Computed values

tetragonal (P42/nmc) HfO2 with Gd on 12.5% of the cation sites and compensating vacancies on 3.12% of the O sites, clamped to the polar phase's (111) plane at -2% biaxial strain, in its own lowest orientation, one quasi-random Hf28Gd4O62 cell
functional: PBEsol
remark: not checked against measurements; the tetragonal cell is distorted, and is tetragonal only on average; 4f levels left out
calculated band gap (counting any defect levels): 4.29 eV